Simulation summary

LDA run on RP-phase Ba4Hf3O10, stress-free, space group I4/mmm, the ideal Ruddlesden-Popper cell's axes a ≤ b (remark: the same calculation in r2SCAN+rVV10 missed its lab check; its symmetry isn't settled) finished: fraction of the a-axis ionic permittivity due to the soft mode = 0.36, soft-mode fraction of the ionic dielectric tensor component ε_ion,bb = 0.36